DFT results

Formula & Symmetry & Method & Result \\
\hline
Mg$_{2}$Pt & P4/nmm & r2SCAN, for the best-conducting or the mean polarisation & lowest plasmon energy ħω_p (highest-conductivity or averaged polarization) 8.80 eV \\
MgSc3Hf4N8 & R-3m & r2SCAN meta-GGA & smallest principal plasma frequency ħω_p 5.76 eV; solar absorptivity of a planar surface 36 %; −ε$_{1}$/ε$_{2}$ at 633 nm 2.62; spectral reflectance at 633 nm 72 %; polarised reflectance contrast ΔR at 633 nm 7 points; median-to-maximum ratio of the plasma frequencies along the three principal axes 1 \\